Calculated properties

the intermediate in the aqueous oxidation of the Si-C bond of Si(OSiH3)(OH)2-CH3 (a cluster model of a low-k organosilicate) by H2O2, 3 further explicit waters, etchant at 1 mol/L, multistep oxidation; at this point: adduct by B3LYP-D4/C-PCM -> Si-C distance (bond to the leaving group) 1.877 Å
transition state of the gas-phase reaction CoCp2 + Si(OCH3)(OSiH3)3 → Co(CH3O)Cp + Si(OSiH3)3(cyclo[CHCHCHCHCH]), doublet path, step 2 of 2; second reactant: a molecular model of a methoxy group; surface modeled: silica by ωB97X-D3(BJ) (remark: another of the model's groups binds in the highest saddle, which may lie too low; spin-contaminated) -> Si-C distance (bond that the reaction forms) 1.96 Å, Si-C Mayer bond order (bond that the reaction forms) 0.80
the transition state of the gas-phase ligand exchange GaH2(CH3) + SiH4 → GaH3 + SiH3CH3, singlet path by ωB97X-D3(BJ) -> Si-C distance (forming bond) 2.27 Å, Si-C Mayer bond order (forming bond) 0.55
first transition state in aqueous cleavage of the Si-C bond of Si(OH)3-CH3 (cluster model of a low-k organosilicate) by OH⁻, 4 further explicit waters, etchant at 1 mol/L, associative path; at this point: Si-O forms by B3LYP-D4/C-PCM -> Si-C distance (bond to the leaving group) 1.862 Å, magnitude of the imaginary frequency 189 cm-1, Si-O distance (forming bond) 2.314 Å, angle between the forming bond and the bond to the leaving group 84 degrees
intermediate in the aqueous oxidation of the Si-C bond of Si(OSiH3)2(OH)-CH3 (a cluster model of a low-k organosilicate) by H2SO5, 3 further explicit waters, etchant at 1 mol/L, its parts already together, multistep oxidation; at this point: adduct by B3LYP-D4/C-PCM -> Si-C distance (bond to the leaving group) 1.853 Å
second transition state in the aqueous cleavage of the Si-C bond of SiF3-CH2F (a cluster model of a low-k film, as made or after a plasma) by HF2⁻, 3 further explicit waters, etchant at 1 mol/L, associative path; at this point: Si-F forms and H transfer by B3LYP-D4/C-PCM -> Si-C distance (bond to the leaving group) 1.899 Å, magnitude of the imaginary frequency 96 cm-1, Si-F distance (forming bond) 2.383 Å, angle between the forming bond and the bond to the leaving group 180 degrees
transition state for gas-phase ligand exchange between Al(C2H5)3 and SiCl(CH3)3 to give Al(C2H5)2Cl and Si(CH2CH3)(CH3)3, singlet pathway by ωB97X-D3(BJ) -> Si-C distance (forming bond) 2.58 Å, Si-C Mayer bond order (forming bond) 0.34
the intermediate in the aqueous oxidation of the Si-C bond of Si(OH)F2-CH3 (a cluster model of a low-k organosilicate) by peracetic acid, 3 further explicit waters, etchant at 1 mol/L, multistep oxidation; at this point: adduct by B3LYP-D4/C-PCM -> Si-C distance (bond to the leaving group) 1.881 Å
product complex for the gas-phase ligand-exchange reaction Pt(CH2CHCH2)2 + SiCl(CH3)3 → Pt(CH2CHCH2)Cl + Si(CH2CHCH2)(CH3)3, calculated as a singlet by ωB97X-D3(BJ) -> Si-C distance (bond that the reaction forms) 1.89 Å, Si-C Mayer bond order (bond that the reaction forms) 1.03
the second transition state in the aqueous cleavage of the Si-C bond of SiF3-CF3 (a cluster model of a low-k film, as made or after a plasma) by F⁻, 3 further explicit waters, etchant at 1 mol/L, associative path; at this point: Si-O forms by B3LYP-D4/C-PCM -> Si-C distance (bond to the leaving group) 1.976 Å, magnitude of the imaginary frequency 74 cm-1, Si-O distance (forming bond) 3.131 Å, angle between the forming bond and the bond to the leaving group 93 degrees
transition state for gas-phase ligand exchange between SiHCl(CH3)2 and BH3 to give SiH2ClCH3 and BH2CH3, singlet pathway by ωB97X-D3(BJ) -> Si-C distance (breaking bond) 2.29 Å, Si-C Mayer bond order (breaking bond) 0.38, B-H distance (breaking bond) 1.25 Å, B-H Mayer bond order (breaking bond) 0.49, Si-H distance (forming bond) 1.67 Å, Si-H Mayer bond order (forming bond) 0.44
second transition state in the aqueous cleavage of the Si-C bond of SiF3-C6H5 (a cluster model of a low-k film, as made or after a plasma) by HF, 3 further explicit waters, etchant at 1 mol/L, associative path; at this point: Si-C breaks and 2 H transfers by B3LYP-D4/C-PCM -> Si-C distance (bond to the leaving group) 1.948 Å, magnitude of the imaginary frequency 466 cm-1
transition state for gas-phase ligand exchange between WH(CH3)5 and SiH4 to give WH2(CH3)4 and SiH3CH3, singlet pathway by ωB97X-D3(BJ) -> Si-C distance (forming bond) 1.99 Å, Si-C Mayer bond order (forming bond) 0.84
transition state of the gas-phase ligand exchange Mo(CH2CHCH2)Cp(CO)2 + SiH3N(CH3)2 → Mo(N(CH3)2)Cp(CO)2 + SiH3CH2CHCH2, singlet pathway by ωB97X-D3(BJ) -> Si-C distance (forming bond) 2.01 Å, Si-C Mayer bond order (forming bond) 0.85
gas-phase ligand-exchange reaction Si(CH2CH3)3(CH3) + Zn(C2H5)2 → Si(CH2CH3)4 + Zn(C2H5)(CH3) by ωB97X-D3(BJ) -> Si-C distance (reacting bond in the first reactant) 1.88 Å, Si-C Mayer bond order (reacting bond in the first reactant) 1.16, Hirshfeld charge on the Si in the first reactant 0.37 e, Zn-C distance (reacting bond in the second reactant) 1.96 Å, Zn-C Mayer bond order (reacting bond in the second reactant) 0.97, Hirshfeld charge on the Zn in the second reactant 0.48 e
first transition state in the aqueous cleavage of the Si-C bond of SiF3-CH2SiH3 (a cluster model of SiC or SiCO) by HF with H3O⁺, 3 further explicit waters, etchant at 1 mol/L, its parts already together, associative path; at this point: Si-F forms and H transfer by B3LYP-D4/C-PCM -> Si-C distance (bond to the leaving group) 1.833 Å, magnitude of the imaginary frequency 162 cm-1, Si-F distance (forming bond) 2.247 Å, angle between the forming bond and the bond to the leaving group 84 degrees